## Pt in Fm-3m, intrinsic stacking fault (ISF) on (111), 2% in-plane biaxial tension (strain)
LDA on r2SCAN geometries results
remark: not checked against measurements
planar fault energy: 401 mJ/m²

## a 3-layer stack of H-MoTe2 in AbA BaB AbA stacking, sites lettered from the bottom, anions in capitals
LDA results
remark: not checked against measurements; the LDA lacks long-range dispersion
interlayer binding energy per interface: 15.59 meV/Å^2

## clean tungsten (110) surface, reaction Mo(CO)6 → Mo(CO)5* + CO*, surface cell area 1.13 nm²
r2SCAN+rVV10 results
remark: this method missed its lab check on barriers; from a constrained structure, not a true saddle
energy of the transition state with respect to the separated reactants: -5.60 eV

## a-In–Ga–Zn–O with cation ratio In:Ga:Zn = 2:2:1, O atom (bonded to 1 In, 1 Ga and 1 Zn; to 2 In, 1 Ga and 1 Zn without the defect; 1.54 Å from the defect) at interstitial H (charge +1; as a hydroxyl; nearest metals In at 2.3 Å, In at 2.6 Å, In at 2.7 Å, In at 2.7 Å and Ga at 3.0 Å)
LAK on r2SCAN geometries results
remark: such values missed their lab check; a learned potential made the glass; includes a lasting rearrangement of the glass
¹⁷O quadrupolar coupling constant C_Q: -3.40 MHz

## amorphous InGaZnO4 of low density (5.24 g/cm³), Zn atom (bonded to 4 O; 2.44 Å from the defect) at interstitial H (charge -1; as a hydroxyl; nearest metals Zn at 2.4 Å, Ga at 2.6 Å, In at 2.6 Å, In at 2.7 Å and Ga at 2.9 Å)
r2SCAN results
remark: not checked against measurements; a learned potential made the glass; metals trap two of the electrons, and in HSE06 such forms are almost never as stable as charge +1; without the cell's charged background, about 0.2 eV higher per unit of positive charge; with the core hole its sign may differ
initial-state ΔBE(Zn 1s) vs. the Zn mean in the defect-free film: 0.20 eV
Zn 1s binding energy shift without final-state effects, relative to the same atom in the absence of the defect: 0.47 eV

## clean ruthenium (0001) surface, tricarbonyl(1,3-cyclohexadiene)ruthenium adsorbed on a full inhibitor layer of trimethoxy(propyl)silane (bound by Si(nPr)(OMe)3 → SiC6H15O3* + ½ H2; 1.9 per nm²), surface cell area 1.57 nm²
transition-state theory on optB88-vdW//r2SCAN+rVV10 results
remark: not checked against measurements; it binds more strongly between the inhibitors; with estimated vibrations
Arrhenius activation energy of molecular desorption at 250 °C: 0.72 eV
log10 k_des (k_des in s⁻¹) for desorption of the intact molecule at 150 °C: 9.4
log10 k_des (k_des in s⁻¹) for desorption of the intact molecule at 250 °C: 11.1
log10 k_des (k_des in s⁻¹) for desorption of the intact molecule at 350 °C: 12.2

## Sn-doped polar orthorhombic (Pca2_1) ZrO2 with Sn on 3.12% of the cation sites and uncompensated vacancies on 1.56% of the O sites, σ = 0, Zr31SnO63 SQS (one configuration), homogeneous P reversal through Pbcm, O anions traversing the metal planes
PBEsol results
remark: not checked against measurements
transition-state energy for polarization switching, relative to the initial polar state: 126.0 meV per formula unit
end-point energy difference of the switching path (final minus initial) at fixed dopant arrangement: -0.1 meV per formula unit
P_sp (half the switching charge along c): 65.8 μC cm⁻²

## LuAuSi in P-6m2, structure optimized with r2SCAN
r2SCAN + Boltzmann transport with a constant mean free path results
remark: not checked against measurements
three-axis-averaged transverse orbital Δρ/ρ(0) at Bℓ = 100 T nm (ℓ the mean free path): 1.4 %
three-axis-averaged transverse orbital Δρ/ρ(0) at Bℓ = 1000 T nm (ℓ the mean free path): 76 %
orbital LMR at B × MFP = 100 T nm (mean of three axes): 0.15 %
orbital LMR at B × MFP = 1000 T nm (mean of three axes): 3.1 %

## α-cristobalite SiO2(101) slab with single (Q3) silanols at a coverage of 4.9 nm⁻², Mg atom (in HMgO; bonded to O, and to 3 O of the surface) of the adsorbed product of the step O-Mg(C5H5)* + H2O → O-Mg(OH)* + CpH (earlier: MgCp2 binds at O-H and loses Cp as CpH), coverage 0.61 × 10¹⁴ cm⁻²
r2SCAN on r2SCAN+rVV10 geometries results
remark: the product may have lower forms
Q_Bader of Mg (ground state): 1.69 e
Bader charge of Mg with the core hole (hole charge included): 2.34 e
Bader electron gain ΔN of the adsorbate in response to core ionization (overestimates the transferred charge): 0.26

## pair of neutral Cd and Lu atoms in vacuum, head-on impact, CM-frame energies, lowest electronic state obtained
scalar-relativistic Hartree-Fock results
remark: not checked against measurements
apsis of the collision at 1 eV: 2.569 Å
apsis of the collision at 3 eV: 2.258 Å
apsis of the collision at 10 eV: 1.856 Å
apsis of the collision at 30 eV: 1.528 Å
apsis of the collision at 100 eV: 1.213 Å
apsis of the collision at 300 eV: 0.960 Å

## gas-phase ligand exchange between CrO2Cl2 and Si2H6 to form CrH(O)2Cl and SiH3SiH2Cl
ωB97M-V//ωB97X-D3(BJ) results
remark: not checked against measurements; a species has a lower, rearranged form
ΔH_rxn at 298 K: -12.4 kJ/mol
Gibbs free energy change for the reaction at 100 °C and 1 bar: -22.2 kJ/mol
Gibbs free energy change for the reaction at 200 °C and 1 bar: -24.7 kJ/mol
Gibbs free energy change for the reaction at 300 °C and 1 bar: -27.0 kJ/mol
Gibbs free energy change for the reaction at 400 °C and 1 bar: -29.4 kJ/mol

## the product complex of the gas-phase ligand exchange ZrF4 + Al(C2H5)3 → Zr(C2H5)F3 + Al(C2H5)2F, singlet
ωB97X-D3(BJ) results
Zr–F distance (bond broken in the reaction): 2.15 Å
Zr-F MBO (bond broken on reaction): 0.38
Al–C distance (bond broken in the reaction): 4.36 Å
Al-C MBO (bond broken on reaction): 0.00
d(Zr–C) for the bond formed by the reaction: 2.18 Å
Mayer bond order for the zirconium–carbon bond established in the course of the reaction: 1.03

## H interstitial near the amorphous Al2O3/amorphous InGa3Zn2O8 interface, depth of 1.5 Å in amorphous InGa3Zn2O8 from interface 2, 1 O neighbor(s) in charge state +1, 1 Al and 1 Zn neighbor(s) in charge state -1
TASK results
remark: one site in one model; one charge is only metastable; the glass itself may hold the carrier; the same calculation in HSE06 missed its lab check
trap energy E_T − E_V for the +1/-1 transition, with respect to the a-InGa3Zn2O8 valence band: 2.82 eV

## amorphous HfO2 with 6.7 OH per nm², reaction O-H* + MoO2Cl2 → O-MoO2Cl* + HCl, 1.19 nm² cell
r2SCAN+rVV10 results
remark: one patch of a glass that a learned potential made
H–Cl separation at the saddle point for the bond that forms: 1.53 Å
Mo–O separation at the saddle point for the bond that forms: 1.86 Å
O–H separation at the saddle point for the bond that breaks: 1.24 Å
Mo–Cl separation at the saddle point for the bond that breaks: 3.66 Å
lower bound on ν_imag of the transition state: 365 cm-1

## gaseous AsH(NMe2), name: (dimethylamido)hydridoarsenic
ωB97M-V//ωB97X-D3(BJ) results
As 4p weight in the excess-electron MO of the relaxed anion: 96 %
root-mean-square radius of the excess electron's orbital at the optimized anion geometry: 1.8 Å

## TiBr4 adsorbed on bare RuAl(110), coverage 1.00 per nm², intact
vdW-DF2 results
remark: partly dissociated, with a bond stretched by over 18%; at best metastable, as a reacted form is lower in r2SCAN+rVV10
minimum Ti-Ru distance between adsorbate Ti and surface Ru: 2.19 Å